Calculated properties

orthorhombic CuBiO₂ [Immm], -0.75% equibiaxial strain in (010) by r2SCAN -> direction-averaged hole mass m_h (harmonic mean) 1.368 m_0, strain energy E_s 1.305 meV per atom, ⟨σ_∥⟩ (tension positive) -1.474 GPa
trigonal ordered Ge₀.₂₅Sn₀.₇₅O₂ [P3] by RPBE -> average volume per atom 23 A^3/atom
cubic LaAlO3 [Pm-3m], +1.6% biaxial strain in the (001) plane by PBEsol+D3(BJ) (remark: doubtful) -> direction-averaged hole mass m_h (harmonic mean) 0.879 m_0
orthorhombic AlB₂N₃ [Imm2], [010], [001] shear strain component = +2.25% by WC -> direction-averaged hole mass m_h (harmonic mean) 0.772 m_0, strain energy E_s 3.290 meV per atom, τ_shear 6.438 GPa
tetragonal ordered Hf₀.₂Zr₀.₈O₂ [I4/m] by LDA (remark: doubtful: it includes the strain energy of another functional's geometry) -> formation energy per atom -3.9 eV per atom
1T-HfS2 [P-3m1], +2% uniaxial strain along [1-100] by HSE06@PBE -> calculated electronic band gap 1.7 eV [experiment: unstrained HfS2 (P-3m1): band gap = 1.9 eV]
CaGa2P2 [P63/mmc] by vdW-DF-C09 (remark: doubtful: the gap is so narrow that the bands may be crossed or inverted) -> calculated electronic band gap 0.1 eV
monoclinic Ga₂Al₃N₂As₃ [Cm] by PBE -> D_calc 4.478 g/cm3, average distance from each atom to its closest neighbor 2.121 Å, a-axis lattice constant 19.27 Å, unit-cell edge length b 3.652 Å, lattice parameter c 5.172 Å, conventional-cell β 105.4 °